Calculated properties

PBE0-D3(BJ)/SMD//B3LYP-D4 gives the reaction of H3PO4 with Al(OH)F(H2O)–NHAl(OH)2(H2O) (model compound for AlN) that cleaves the Al–N linkage in aqueous solution (3 added explicit waters, c(etchant) = 1 mol/L, via initial addition of the new group to the metal) (remark: this method missed its lab check; includes the metal's uptake of water; the metal may hold too few waters; forms with a further bridge, which can be much lower, were left out) a complexation free energy at 25 °C (reactant complex minus separated reactants) of -23.6 kJ/mol, a relative Gibbs energy of TS1 (Al-O formation, 25 °C, separated reactants taken as zero) of -8.5 kJ/mol, a free energy at 25 °C of the intermediate with the bond unbroken and a new non-aqua ligand on the metal centre, relative to the isolated reactants of -68.0 kJ/mol and a Gibbs free energy of the product complex relative to the separated reactants at 25 °C of -102.8 kJ/mol. ωB97M-V/SMD//B3LYP-D4 predicts that the attack of HF(aq) that breaks the Si–N bond of Si(OH)3-NHSiH3 (a cluster representing silicon nitride) (6 additional explicit H₂O, etchant at 1 mol L⁻¹, associative reaction path) (remark: this method missed its lab check) has a complexation free energy at 25 °C (reactant complex minus separated reactants) of 19.0 kJ/mol, a relative Gibbs energy of TS1 (Si-F formation, 25 °C, separated reactants taken as zero) of 45.4 kJ/mol, a relative Gibbs energy of the intermediate adduct (25 °C, separated reactants taken as zero) of -12.9 kJ/mol, a Gibbs free energy of TS2 (Si–N bond cleavage) relative to the separated reactants at 25 °C of -7.7 kJ/mol and a Gibbs free energy of the product complex relative to the separated reactants at 25 °C of -31.8 kJ/mol. ωB97M-V/SMD//B3LYP-D4 predicts that the aqueous hydrolysis of the Si-O bond of Si(NH2)(OH)2-OSiH3 (SiON cluster model) assisted by NH3 (3 additional explicit H₂O, etchant at 1 mol L⁻¹, associative reaction path) (remark: this method missed its lab check) has a complexation free energy at 25 °C (reactant complex minus separated reactants) of 22.9 kJ/mol, a ΔG at 25 °C from the separated reactants to the first transition state (Si–O bond formation with hydrogen transfer) of 45.6 kJ/mol, a relative Gibbs energy of the intermediate adduct (25 °C, separated reactants taken as zero) of 15.3 kJ/mol, a Gibbs free energy of TS2 (Si–O bond cleavage) relative to the separated reactants at 25 °C of 58.7 kJ/mol and a Gibbs free energy of the product complex relative to the separated reactants at 25 °C of 29.3 kJ/mol. PBE0-D3(BJ)/SMD//B3LYP-D4 gives the rupture of the Ti–N bond of TiF3-NHTi(OH)3 (a molecular model of the oxidised surface of titanium nitride) by the OH⁻ anion in water (3 extra explicit H2O, [etchant] = 1 M, hydrolysis pathway) (remark: this method missed its lab check; includes the metal's uptake of water; the metal may hold too few waters; forms with a further bridge, which can be much lower, were left out) a complexation free energy at 25 °C (reactant complex minus separated reactants) of -119.9 kJ/mol and a Gibbs free energy of the product complex relative to the separated reactants at 25 °C of -170.6 kJ/mol. DLPNO-CCSD(T)/CBS//B3LYP-D4 plus ωB97M-V/SMD solvation predicts that Si–C bond scission in Si(OH)2F–CH3 (low-k SiCOH cluster model) by HF together with H3O⁺ in water (associative mechanism, 3 additional explicit waters, preformed etchant complex at 1 mol/L) (remark: this method missed its lab check) has a complexation free energy at 25 °C (reactant complex minus separated reactants) of 26.8 kJ/mol, a ΔG at 25 °C from the separated reactants to the first transition state (Si–F bond formation with hydrogen transfer) of 62.6 kJ/mol, a relative Gibbs energy of the intermediate adduct (25 °C, separated reactants taken as zero) of 46.0 kJ/mol, a free energy of the second transition state (Si–C bond breaking and hydrogen transfer) relative to the isolated reactants at 25 °C of 155.9 kJ/mol and a Gibbs free energy of the product complex relative to the separated reactants at 25 °C of -85.9 kJ/mol. LC-ωPBE-D3(BJ)/SMD//B3LYP-D4 predicts that Ge-Ge bond cleavage by F⁻ in the germanium cluster model Ge(OH)2F-GeH3 in water (3 additional explicit H₂O, etchant at 1 mol L⁻¹, associative reaction path) (remark: this method missed its lab check) has a complexation free energy at 25 °C (reactant complex minus separated reactants) of 17.5 kJ/mol, a ΔG at 25 °C from the separated reactants to the first transition state (Ge–O bond formation with hydrogen transfer) of 113.8 kJ/mol, a Gibbs energy change from the separated reactants to the first intermediate (adduct) at 25 °C of 41.6 kJ/mol, a Gibbs free energy of TS2 (Ge–F bond formation) relative to the separated reactants at 25 °C of 118.0 kJ/mol, a ΔG of the second intermediate vs. separated reactants (adduct, 25 °C) of 71.3 kJ/mol and a Gibbs energy of the third transition state relative to the separated reactants, Ge-Ge breaks, 25 °C of 164.6 kJ/mol. r2SCAN-D4/SMD//B3LYP-D4 gives the aqueous cleavage of the Si-O bond of Si(OH)F2-OSi(OH)3 (a cluster model of SiO2) by F⁻ with NH4⁺ (3 further explicit waters, etchant at 1 mol/L, its parts already together, associative path) (remark: this method missed its lab check) a complexation free energy at 25 °C (reactant complex minus separated reactants) of -14.0 kJ/mol, a relative Gibbs energy of TS1 (Si-F formation, 25 °C, separated reactants taken as zero) of 9.6 kJ/mol, a Gibbs energy change from the separated reactants to the first intermediate (adduct) at 25 °C of -28.3 kJ/mol, a Gibbs free energy of TS2 (Si–O bond formation) relative to the separated reactants at 25 °C of 11.5 kJ/mol, a ΔG of the second intermediate vs. separated reactants (adduct, 25 °C) of 0.1 kJ/mol and a ΔG(TS3, 3 H transfers) vs. separated reactants at 25 °C of 23.9 kJ/mol. ωB97M-V/C-PCM//B3LYP-D4 predicts that the Si–H bond of SiH2(GeH3)–H, a SiGe cluster model, cleaved by acid hydrolysis with H3O⁺ in water (direct mechanism with no adduct intermediate, 3 additional explicit waters, etchant concentration 1 mol/L) (remark: this method missed its lab check; probably too high, as the hydronium must stay beside the bond) has a complexation free energy at 25 °C (reactant complex minus separated reactants) of 47.6 kJ/mol, a ΔG‡ vs. separated reactants (Si–O formation, Si–H cleavage, 3 H transfers, 25 °C) of 131.3 kJ/mol and a Gibbs free energy of the product complex relative to the separated reactants at 25 °C of -4.9 kJ/mol.